DFT results

Formula & System & Functional & Remark & V_built-in (top-electrode minus bottom-electrode electron barrier, zero electric displacement) [V] \\
\hline
W/o-ZrO2/W stack in short circuit ((001)-oriented Pca2_1 film, (110)-oriented metal) & 8 cation planes thick, bcc W strained to fit the film, abrupt single-domain model, polarization counted from cubic fluorite, with 1 O added for each outermost cation at its top interface & r2SCAN+rVV10 & not checked against measurements; such voltages were far off in lab checks, mostly with the wrong sign & -0.13 \\
W/o-Hf0.5Zr0.5O2/W stack in short circuit ((001)-oriented Pca2_1 film, (110)-oriented metal) & 8 cation planes thick, ordered alloy, bcc W strained to fit the film, single domain, polarization counted from cubic fluorite, with Sn in place of all the outermost cations at its top interface & LDA on r2SCAN+rVV10 geometries & not checked against measurements; an interface reacted; such voltages were far off in lab checks, mostly with the wrong sign & 0.45 \\